Computed values

Q: What does HISS give for the (100) surface of BaSr2O3 (Immm) (3.7 Å film)?
A: The calculated VBM–CBM gap is 3.4 eV.

Task: estimate the HSE06 result for a (10-11) film of As2 La1 Zn2 (about 10 Å thick (on the ordered crystal's own axes), with Li for the outermost Zn).
Answer: calculated VBM–CBM gap 0.0 eV

Q: What does r2SCAN give for CuAuAgZn4 (P2/m) (remark: doubtful: the cells may differ in a second way, such as a distortion that only some of them made, so their differences needn't come from the stated change)?
A: The mixing energy relative to Au2AgZn4 and Cu2AgZn4 in the R-3m structure is 13.08 meV atom⁻¹.

Q: What does N12 give for a (010)-oriented surface of Hf1 Nb1 Ni1 Si2 (C2/m) (3.8 Å film) (remark: doubtful: it includes the strain energy of another functional's geometry)?
A: The γ_surf is 2.8 J/m2.